[WC] MoGeSi (I4mm, #107), (110) face, 9.3 Å thin film: density of states within about 0.2 eV of the Fermi energy = 0.586 states/eV per atom
[r2SCAN+rVV10+SOC] ReSTe (R3m, #160), ultrathin sheet, number of layers: 3: density of states within about 0.2 eV of the Fermi energy = 0.792 states/eV per atom
[DFT (PBE)] Pd2GeSi (Pmc2_1, #26), (010) face, 18.8 Å thin film: density of states within about 0.2 eV of the Fermi energy = 0.378 states/eV per atom
[DFT (PBEsol)] β-nickel diarsenide, (100) face, 9.3 Å thin film (remark: doubtful): density of states within about 0.2 eV of the Fermi energy = 0.300 states/eV per atom